DFT results

| Compound | Space group | Theory | Main component V_zz of the EFG tensor at Sr [×10²¹ V/m²] | (V_xx − V_yy)/V_zz at the Sr site | Modulus of the strontium nuclear quadrupole coupling e²Qq/h [MHz] | Maximum strontium nuclear quadrupole resonance (NQR) frequency [MHz] | Main component V_zz of the EFG tensor at Pd [×10²¹ V/m²] | (V_xx − V_yy)/V_zz at the Pd site |
|---|---|---|---|---|---|---|---|---|
| SrPdGa | Pbcm | r2SCAN | -5.79 | 0.24 | 42.7 | 7.08 | 9.91 | 0.26 |